DFT results

Compound; Symmetry; Theory; Result
tetragonal Co2CuPd2; P41212; r2SCAN meta-GGA; volume 12.8 Å³ per atom
double perovskite Br6Cs2CuIn; -; r2SCAN meta-GGA; magnetic moment 0.00 μB per atom